Computed values

CdHgS2 (space group P4/mmm)
functional: MACE-MPA-0 (machine-learned potential)
bulk modulus B0: 68 GPa

BaRu2BiP (space group I4mm)
functional: HSE12s
bulk modulus B0: 71 GPa

TcPt3O6 (space group Cmmm)
functional: MACE-MPA-0 (machine-learned potential)
bulk modulus B0: 179 GPa

Sc3Cu2Zn (space group P4/mmm)
functional: SG4
bulk modulus B0: 91 GPa

Ni3Fe (space group I4/mmm)
functional: EAM (force field)
bulk modulus B0: 160 GPa

WCoGe (space group Pnma)
functional: PET-OMat-S (machine-learned potential)
bulk modulus B0: 230 GPa

MgAg2SiTe3S (space group P1)
functional: GGA-PBEsol
bulk modulus B0: 46 GPa

Re3SnS4Te4 (space group R3m)
functional: MACE-MPA-0 (machine-learned potential)
bulk modulus B0: 25 GPa

In2GaP2As (space group Cm)
functional: MACE-MPA-0 (machine-learned potential)
bulk modulus B0: 65 GPa

La3NOS2 (space group C2/m)
functional: MACE-MPA-0+D3(BJ) (machine-learned potential)
bulk modulus B0: 68 GPa

Cu7In (space group Fm-3m)
functional: GGA-PBEsol
bulk modulus B0: 147 GPa

FeCoPtNi (space group Pmmm)
functional: MACE-MPA-0 (machine-learned potential)
bulk modulus B0: 206 GPa